Calculated properties

At the r²SCAN level, CoFeV6N8 in P3m1 shows a bulk elastic modulus of 297 GPa. At the r²SCAN level, Zn₃Pd₉B in P3̄m1 shows a bulk elastic modulus of 167 GPa.